Calculated properties

short-circuited Mo(110)/Pca2_1-Hf$_{0.5}$Zr$_{0.5}$O$_2$(001)/Mo(110) heterostructure, 8 cation planes thick, ordered alloy, bcc Mo strained to fit the film, abrupt single-domain model, polarization counted from cubic fluorite, with Y in place of all the outermost cations and 1/2 O removed for each outermost cation at its top interface
functional: r2SCAN+rVV10
remark: not checked against measurements
change in mean electron barrier of both interfaces on polarization reversal (P$_{up}$ − P$_{down}$): -1.03 eV
excess energy of the P↑ state over the P↓ state: -0.70 J m-2
top-contact voltage for zero energy difference between opposite polarizations, to linear order: 0.88 V

wurtzite Al$_{0.67}$Sc$_{0.33}$N(0001) capacitor with short-circuited Pt(111) electrodes, 8 cation planes thick, ordered alloy with zigzag chains of the rarer cation, fcc Pt strained to fit the film, single domain, with 1 N added for each outermost cation at its top interface
functional: LDA on r2SCAN+rVV10 geometries
remark: not checked against measurements; an interface reacted
change in mean electron barrier of both interfaces on polarization reversal (P$_{up}$ − P$_{down}$): -0.38 eV
excess energy of the P↑ state over the P↓ state: -1.50 J m-2

a shorted capacitor of polar (Pca21) Hf0.5Zr0.5O2 (111) between Ru(0001) electrodes, 6 cation planes thick, ordered alloy, hcp Ru strained to fit the film, abrupt single-domain model, polarization counted from cubic fluorite, with 1/2 N added for each outermost cation at its top interface
functional: TASK on r2SCAN+rVV10 geometries
remark: not checked against measurements
change in mean electron barrier of both interfaces on polarization reversal (P$_{up}$ − P$_{down}$): -0.07 eV